Computed values

At the GFN1-xTB (tight binding) level, Sn2GeSi5 (space group Pm, no. 6) shows a bulk modulus of 79 GPa. At the DFT (r2SCAN) level, the (010) surface of marcasite-type OsP2 (space group Pnnm) (17.7 Å film) shows an ionization energy of 5.7 eV. At the DFT (PBE) level, MgLi2 (space group I4/mmm, no. 139) shows a volume of 20 Å³/atom. According to PBE+D3(BJ), a (11-20) slab of SnCdSb2 (thickness ≈ 7 Å, indices referred to the ordered cell, As substituted for the outermost Sb) has a work function of 4.8 eV. According to SevenNet-l3i5+D3(BJ) (machine-learned potential), S_Se (q = 0) in MoSSe (space group P-6m2, no. 187) (relative to the pure elements, supercell of 24 atoms) has a formation energy of -0.5 eV. At the DFT (r2SCAN) level, Vac_Mo (q = 0) (next to 5 Ge and 5 Si) in Mo2W2Ge3Si5 (space group Pm, no. 6) (cell size N_atoms = 24) shows a mean outward shift of the defect site's first shell of neighbours of -0.050 Å and a largest shift of a host atom of 0.108 Å. At the LAK level, WNbSe4 (space group P-6m2, no. 187) shows a density of states within about 0.4 eV of the Fermi level of 0.387 states/eV per atom. According to DFT (r2SCAN), a (11-20)-oriented Bi2GaIn surface (space group R-3m, no. 166) (film thickness 6.4 Å) (remark: doubtful: it includes the strain energy of another functional's geometry) has a surface energy of 0.4 J/m2.